{"compound": "La3TiAl2O9", "space_group": "P4/mmm", "method": "PBEsol", "electronic density of states near the Fermi level (within about 0.4 eV) [states/eV per atom]": 0.191, "DOS spin polarization near E_F [%]": 25.83, "largest local magnetic moment (spin contribution) [μB]": 0.463}